Crystal & Symmetry & System & Functional & Result \\
\hline
gamma-O7Si2Y2 & - & 300 K & r2SCAN meta-GGA & lattice thermal conductivity along the a axis within a single 100 nm grain 3.8 W m-1 K-1; lattice thermal conductivity along the b axis within a single 100 nm grain 3.8 W m-1 K-1; c-axis κ_ph within one 100 nm crystallite 4.3 W m-1 K-1 \\
Ba2Ga2O7Si & P21 & - & r2SCAN meta-GGA & wavenumber of the most intense Raman band 485 1/cm; area percentage of the strongest Raman peak 12; scattering efficiency of the strongest Raman line 19 ×10⁻⁹ per cm per sr; total Raman scattering efficiency 160 ×10⁻⁹ per cm per sr; ⟨ε_∞⟩ 3.09 \\
Bi2NiMnO6 & C2/c & - & r2SCAN+U & mean Bi on-site force constant 174 N/m; mean Ni on-site force constant 184 N/m; mean Mn on-site force constant 424 N/m; mean O on-site force constant 168 N/m \\
Al2As3In & Cc & - & r2SCAN meta-GGA & n for E ∥ (θ = 39° from z, φ = 180° from x) 3.021; n (E ∥ b) 3.035; n for E ∥ (θ = 51° from z, φ = 0° from x) 3.046 \\